Calculated properties

When the (10-10) surface of Ti6ZnTe2 (space group P-62m) (18.3 Å film) is calculated with r2SCAN, the nearest-neighbor distance averaged over all atoms is 2.652 angstrom, the slab thickness between the outermost nuclei is 16.61 angstrom and the minimum interatomic distance is 2.481 angstrom.

When hexagonal CoHf$_3$Sb$_2$Ti$_3$ (space group P-62m) is calculated with PBEsol, the C$_{33}$ is 197.0 GPa, the C$_{44}$ is 78.68 GPa, the Voigt-Reuss-Hill Poisson ratio ν$_{VRH}$ is 0.276, the aggregate compressional wave velocity V$_P$ is 4.795 km/s, the polycrystalline shear wave velocity is 2.667 km/s and the Debye temperature Θ$_D$ from the average sound velocity is 334.1 K.

We ran r2SCAN+D3(BJ) on K substituting for Ba in Ba2IrCuO6 (space group I4/m) (1 in 6) (remark: not the ground state) and found that its average DOS within approximately ±0.4 eV of the Fermi level is 0.372 states/eV per atom, its spin polarization ratio near the Fermi energy is 58.85 %, its total spin magnetic moment of the cell is 10.81 μB and its maximum site-projected spin moment is 1.202 μB.

When the (110) surface of Y5Bi4S (space group I4/m) (20.4 Å film) is calculated with LDA, the work function φ is 4.2 eV.

When monoclinic BeP$_2$ (beryllium diphosphide) (space group C2/c) is calculated with r2SCAN+D3(BJ) (remark: doubtful: it includes the strain energy of another functional's geometry), the heat of formation is -0.4 eV atom⁻¹.

When the (11-20) surface of hexagonal CdK$_4$MgSn$_2$ (space group P-6m2) (film thickness 13.0 Å) is calculated with HSE06, the ionization energy is 3.1 eV.

We ran PBEsol on the v$_{V}^{0}$ defect (site 3 of 4) in cubic AlV$_{15}$ (space group Pm-3m) (Al-rich limit, 32-atom supercell) and found that its formation energy E$_f$ is 2.8 eV.

We ran PBEsol+D3(BJ)-ATM on Sb2S2Te (space group R3m) (remark: without LO-TO splitting) and found that its highest phonon wavenumber at q = 0 (without LO–TO splitting) is 249 cm-1.

We ran r2SCAN on a neutral Al vacancy (5-fold site) in Sr2ZnGa4Al3 (space group P-4m2) (30-atom cell) and found that its average DOS within approximately ±0.4 eV of the Fermi level is 0.307 states/eV per atom.

When tetragonal AuCuO$_4$Rb$_{10}$Te$_2$ (space group I4/mmm) is calculated with SCAN, the heat of formation is -1.2 eV atom⁻¹.

We ran HSE06 on the V$_{Pd}^{0}$ defect in tetragonal InPd$_2$Zr$_3$ (space group P4/mmm) (periodic cell with 24 atoms) and found that its average DOS within approximately ±0.4 eV of the Fermi level is 0.726 states/eV per atom.

We ran PET-OMat-S (machine-learned potential) on rhombohedral Ge$_4$Ti$_6$Zr (space group R-3m) and found that its softest optical mode frequency at q = 0 (negative if unstable) is 77.21 cm-1.

We ran MACE-MPA-0 (machine-learned potential) on orthorhombic CoCr$_5$ (space group Cmmm) and found that its mean atomic volume is 12 Å³ per atom.

We ran HSE06 on the Al$_{Si}$ defect (5-fold site) in tetragonal CaFe$_4$Si$_4$Zr (space group P4/mmm) (on 1 of 16 sublattice sites) and found that its average DOS within approximately ±0.4 eV of the Fermi level is 0.268 states/eV per atom, its spin polarization ratio near the Fermi energy is -18.08 % and its maximum site-projected spin moment is 1.671 μB.

We ran PBEsol+DMFT on Ni12In2AlGa (space group I4/mmm) and found that its highest long-lived on-site d-electron moment in the paramagnetic (PM) phase is 0.201 μB, its largest unscreened (instantaneous) d-shell local moment is 1.017 μB and its effective mass enhancement is 1.772.

We ran LDA on the (11-20) surface of rhombohedral CdMgTe$_4$Zn$_2$ (space group R3m) (film thickness 11.0 Å) (remark: doubtful: it includes the strain energy of another functional's geometry) and found that its specific surface energy is 0.4 J/m².

When the (010) surface of orthorhombic HfN$_2$Zr$_3$ (space group Amm2) (film thickness 7.6 Å) is calculated with HSE06, the calculated bandgap energy is 0.0 eV.

We ran r2SCAN on the (10-11) surface of trigonal Ca$_3$N$_2$ (calcium nitride) (space group P-3m1) (film thickness 8.9 Å) and found that its CBM depth below vacuum is 1.4 eV.

We ran mBEEF on Sc3Ni4P4 (space group C2/m) and found that its average DOS within approximately ±0.4 eV of the Fermi level is 0.344 states/eV per atom.

We ran PET-OMAD-S (machine-learned potential) on the Ag$_{Cu}^{0}$ defect (site 3 of 3) in monoclinic Ag$_2$Cu$_3$NiSn$_2$ (space group Pm) (32 atoms per supercell, pure elements as reference) and found that its formation energy E$_f$ is 0.1 eV.

We ran r2SCAN on hexagonal Al$_2$Pt$_3$Sc (space group P6$_3$/mmc) and found that its length of lattice vector a is 4.272 angstrom and its c-axis length is 12.11 angstrom.

We ran PBEsol+DMFT on Mo3PtSeS3Te4 (space group R3m) and found that its highest long-lived on-site d-electron moment in the paramagnetic (PM) phase is 0.000 μB, its largest unscreened (instantaneous) d-shell local moment is 1.734 μB and its effective mass enhancement is 1.030.

When monoclinic AlAsIn$_5$P$_5$ (space group Pm) is calculated with RS-DDH, the calculated maximum bandgap in the neighbourhood of the Fermi energy is 1.339 eV and the calculated electronic gap between occupied and empty levels is 1.339 eV.

We ran PBEsol on the (001) surface of V2Mo2C3 (space group C2/m) (5.1 Å film) and found that its work function φ is 3.8 eV.